First-principles data

[EAM (force field)] AgNi2Pt3 (P4/mmm): elastic stiffness c44 = 66.75 GPa, isotropic Poisson ratio (VRH) = 0.375, polycrystalline P-wave velocity = 3.938 km s⁻¹, S-wave velocity of the polycrystalline material = 1.760 km s⁻¹, elastic-constant Debye temperature TD = 247.5 K
[DFT-r2SCAN] Ag2Au3 (C2/m): a-axis lattice constant = 9.627 Å, lattice parameter b = 2.912 Å, length of lattice vector c = 7.127 Å, calculated density = 15.38 g/cm^3, mean nearest-neighbour (NN) spacing = 2.895 Å, lattice angle β of the conventional cell = 119.3 °
[DFT (LDA)] AuScMg2 (P4mm): atomic volume = 19.3 Å³/atom
[DFT-PBEsol] MgLi2I4 (Cmmm): me* = 0.43 m_0
[SevenNet-0 (machine-learned potential)] GeSn2 (P3m1), +3% uniaxial strain along [0001] (remark: without LO-TO splitting): maximum zone-center phonon frequency (no LO-TO splitting) = 202 cm⁻¹
[DFT-HSE06] V2ScN3 (Immm): calculated Eg = 0.00 eV
[DFT-r2SCAN] Ge4Sn2S4TeSe (Cm), -1.5% biaxial strain in the (001) plane (remark: doubtful: it relaxed to a cell whose proportions differ from the given one's by over 8%): energy relative to the unstrained structure = 2.206 meV atom⁻¹, average in-plane stress (tensile positive) = -1.033 GPa
[SevenNet-0 (machine-learned potential)] InPt6Ge (P4/mmm): elastic stiffness c44 = 44.97 GPa, isotropic Poisson ratio (VRH) = 0.427, polycrystalline P-wave velocity = 3.886 km s⁻¹, S-wave velocity of the polycrystalline material = 1.388 km s⁻¹, elastic-constant Debye temperature TD = 186.2 K